Computed values

DFT (PBEsol) gives O4 Si1 Sn1 (Cmmm) (+2% biaxial strain in the (010) plane) a computed smallest direct gap of 1.311 eV.
DFT (PBE) predicts that Cs3HBr2 (P-6m2) has a mean electron effective mass of 0.44 m_e.